DFT results

A sheet of Co2AsTe2 was studied in mBEEF, where its average DOS within approximately ±0.4 eV of the Fermi level equals 0.357 states/eV per atom. Within PBEsol, Ru<sub>4</sub>Ir<sub>5</sub>Co<sub>3</sub> (P3m1) is found to have an average DOS within approximately ±0.4 eV of the Fermi level of 1.081 states/eV per atom, a DOS spin polarization near E<sub>F</sub> of -1.34 % and a maximum atom-resolved spin moment of 1.413 μB. Mn<sub>3</sub>Cr<sub>3</sub>Fe<sub>5</sub>Si<sub>5</sub> (R3m) was studied in r²SCAN (remark: doubtful), where its average DOS within approximately ±0.4 eV of the Fermi level equals 0.370 states/eV per atom, its DOS spin polarization near E<sub>F</sub> equals 75.57 %, its G<sub>Hill</sub> equals 104.9 GPa, its Hill-averaged Young's modulus equals 255.6 GPa, its ω<sub>max</sub>(Γ) of the simulation cell equals 401.4 1/cm and its maximum atom-resolved spin moment equals 3.208 μB. Mg5Sn2 (C2/c) was studied in r2SCAN+SOC, where its average DOS within approximately ±0.4 eV of the Fermi level equals 0.354 states/eV per atom. Within optB88-vdW, Ti substituting for Ir in IrO2 (P42/mnm) (1 in 8) is found to have an average DOS within approximately ±0.4 eV of the Fermi level of 0.426 states/eV per atom. Ta<sub>8</sub>CuN<sub>9</sub> (R3m) (two widely spaced dopants) was studied in HSE06, where its average DOS within approximately ±0.4 eV of the Fermi level equals 0.200 states/eV per atom. A neutral P interstitial in ZrNiSi (Pnma) (24-atom cell) was studied in HSE06, where its average DOS within approximately ±0.4 eV of the Fermi level equals 0.312 states/eV per atom. A neutral vacancy on the copper sublattice (V<sub>Cu</sub>) (site 4 of 5) in SrMgCu<sub>10</sub> (Pmmm) (simulation box of 24 atoms) was studied in HISS, where its average DOS within approximately ±0.4 eV of the Fermi level equals 0.258 states/eV per atom. ScMo<sub>2</sub>AlIn<sub>3</sub> (Fmm2) was studied in PBEsol, where its average DOS within approximately ±0.4 eV of the Fermi level equals 0.566 states/eV per atom, its G<sub>Hill</sub> equals 63.29 GPa, its Hill-averaged Young's modulus equals 162.9 GPa, its ω<sub>max</sub>(Γ) of the simulation cell equals 308.4 1/cm, its alloy formation enthalpy from the I4/mmm parent compounds ScMo<sub>2</sub>Al<sub>4</sub> and ScMo<sub>2</sub>In<sub>4</sub> equals 15.99 meV per atom and its Poisson's ratio (Hill) equals 0.287. Within MVS, substitutional molybdenum on the vanadium site (Mo<sub>V</sub>) in V<sub>2</sub>GaC (P6<sub>3</sub>/mmc) (1 of 16 replaced) is found to have an average DOS within approximately ±0.4 eV of the Fermi level of 0.533 states/eV per atom. Co substituting for Al (site 1 of 2) in Sc9Al3O2 (P-3m1) (16.7% Co) was studied in PBEsol, where its average DOS within approximately ±0.4 eV of the Fermi level equals 0.834 states/eV per atom, its DOS spin polarization near E<sub>F</sub> equals -0.76 % and its total spin moment per cell equals 0.436 μB. Neutral interstitial oxygen (O<sub>i</sub>) in Ca<sub>2</sub>Au<sub>3</sub>Ga<sub>4</sub>Al (P-4m2) (simulation box of 30 atoms) was studied in r²SCAN, where its average DOS within approximately ±0.4 eV of the Fermi level equals 0.378 states/eV per atom. A neutral C interstitial in Ca3MgPd8 (Cm) (36-atom cell) was studied in PBEsol, where its average DOS within approximately ±0.4 eV of the Fermi level equals 0.516 states/eV per atom. Within r2SCAN+SOC, a neutral vacancy on the bismuth sublattice (V<sub>Bi</sub>) in Pd<sub>3</sub>Bi<sub>2</sub>S<sub>2</sub> (I2<sub>1</sub>3) (simulation box of 28 atoms) is found to have an average DOS within approximately ±0.4 eV of the Fermi level of 0.338 states/eV per atom. Within MS-PBEl, BaLaMn<sub>2</sub>S<sub>5</sub> (P4/mmm) (remark: not the ground state) is found to have an average DOS within approximately ±0.4 eV of the Fermi level of 0.148 states/eV per atom, a DOS spin polarization near E<sub>F</sub> of 97.34 % and a maximum atom-resolved spin moment of 4.108 μB. Pd<sub>4</sub>Cu<sub>3</sub>InSn (Cm) was studied in HSE06, where its average DOS within approximately ±0.4 eV of the Fermi level equals 0.257 states/eV per atom, its ω<sub>max</sub>(Γ) of the simulation cell equals 197.0 1/cm and its alloy formation enthalpy from the C2/m parent compounds Pd<sub>4</sub>Cu<sub>3</sub>Sn<sub>2</sub> and Pd<sub>4</sub>Cu<sub>3</sub>In<sub>2</sub> equals -3.302 meV per atom.